Computed values

DFT-PBEsol gives an ordered alloy with Ti on 1 of 16 Ru sites in Ru [P63/mmc] (neutral Ru15Ti cell of symmetry P-6m2, in tension along [0001], other stresses relaxed) (remark: not checked against measurements; earlier instabilities weren't tested; the pure host has one before its peak) an ideal tensile strength (first peak of the true stress) of 39.1 GPa, an engineering tensile strain at the peak stress of 12.5 % and a change in the ideal tensile strength from the pure host's of -17.9 %.